Computed values

TaPbSe2 [P-6m2], +4.5% shear strain between [0001] and [1-100] / PET-MAD-S 1.6 (machine-learned potential) / elastic strain energy 0.776 meV atom⁻¹ / tangential stress 0.244 GPa
hafnium tungsten oxide (Hf3WO8) [Pmmm], +2% equibiaxial strain in (001) / GGA-PBEsol / elastic strain energy 10.71 meV atom⁻¹ / ⟨σ_∥⟩ (tension positive) 8.015 GPa
tantalum niobium oxide (TaNbO5) [P2_1/m], -1.2% uniaxial deformation along [010] / PET-OMat-S (machine-learned potential) / elastic strain energy 1.444 meV atom⁻¹ / σ_uniaxial (tensile > 0) -2.668 GPa
Zr3GeO8 [Immm], -2% uniaxial deformation along [010] / GGA-PBE / elastic strain energy 5.982 meV atom⁻¹ / σ_uniaxial (tensile > 0) -7.584 GPa
intermetallic Ni3Cu5 [Cm], +1.5% equibiaxial strain in (001) / MACE-MPA-0 (machine-learned potential) / elastic strain energy 2.982 meV atom⁻¹ / ⟨σ_∥⟩ (tension positive) 2.682 GPa
Ba2ZrSnO6 [P4/mmm], +2% uniaxial strain along [110] / GGA-PBEsol / elastic strain energy 4.210 meV atom⁻¹ / σ_uniaxial (tensile > 0) 4.752 GPa
scandium gallium aluminum oxide (Sc2GaAlO6) [P-6m2], -2% equibiaxial strain in (0001) / SevenNet-l3i5 (machine-learned potential) / elastic strain energy 8.723 meV atom⁻¹ / ⟨σ_∥⟩ (tension positive) -6.671 GPa
cubic TiSrO3, -1.6% equibiaxial strain in (001) / PET-OMAD-S (machine-learned potential) / elastic strain energy 7.299 meV atom⁻¹ / ⟨σ_∥⟩ (tension positive) -6.440 GPa